crystal, system, theory, remark, forward barrier from the adsorbed state [eV], transition-state energy relative to the separated reactants [eV], "activation barrier for the reverse reaction, starting from the adsorbed products [eV]", overall ΔE‡ including the desorption step (greatest rise from any state to any that follows it) [eV]
(101) face of α-cristobalite (SiO₂) bearing 4.9 single silanols (≡Si–OH) per square nanometre, "reaction O-H* + Si(OMe)4 + NH3 → O-Si(OMe)3* + MeOH + NH3 (first ligand exchange), 1.63 nm² cell", HSE06-D3(BJ)//r2SCAN+rVV10, r2SCAN+rVV10 missed its lab check on barriers; a lower path may exist, 0.76, -1.03, 0.75, 1.09